First-principles data

Ba3Al2HfO8 [Cm] by DFT-PBEsol => ⟨d⟩ from the Hf site to its 5 NNs 2.223 Å